Simulation summary

- BaSc2O4 (space group Cmcm), S substituting for O (next to 3 Sc), 1 in 24: HSE theoretical widest gap near the Fermi level 3.312 eV, theoretical gap between filled and empty levels 3.312 eV
- La7Bi2SbN2 (space group I4/mmm), neutral vacancy on the La sublattice (site 3 of 3), 24-atom cell: HSE density of states within about 0.4 eV of the Fermi level 0.571 states/eV per atom
- Ga6PAs2Sb3 (space group Cm): HSE volume 25 Å³/atom
- BaCa3Pd8 (space group P3m1), neutral Ca-on-Pd antisite (site 1 of 4), 36-atom cell: r2SCAN+SOC density of states within about 0.4 eV of the Fermi level 0.361 states/eV per atom
- CoNi4 (space group I4/m), (101) surface, 8.8 Å film: EAM (force field) surface energy 2.7 J/m2
- Co5Pt2Ni (space group R3m): r²SCAN density of states within about 0.4 eV of the Fermi level 0.909 states/eV per atom, spin polarisation near the Fermi level -64.95 %, largest spin moment on one atom 2.076 μB
- HfTa2Nb2C5 (100) surface (space group C2/m), 10.6 Å film: MGGAC theoretical band gap 0.0 eV
- Sc3Cu2Zn (space group P4/mmm), Al replacing Zn, 1 in 4: r²SCAN lattice constant a 3.275 Å, lattice constant c 9.871 Å, mean distance from the doped site to its 8 nearest neighbours 2.912 Å, change in volume per atom 0.535 %
- Ni2AgCu5 (110) surface (space group Pmm2), 10.4 Å film: HSE density of states within about 0.2 eV of the Fermi level 0.305 states/eV per atom
- HfSnO4 (space group P-421m), Ga replacing Sn, 1 in 4: r²SCAN largest spin moment on one atom 0.141 μB
- NiAs-type AlAs (space group P63/mmc): WC density of states within about 0.4 eV of the Fermi level 0.217 states/eV per atom
- SrMgZn2F8 (space group Cmmm), Ga replacing Zn, 1 in 8: MACE-MPA-0 (machine-learned potential) substitution energy -0.7 eV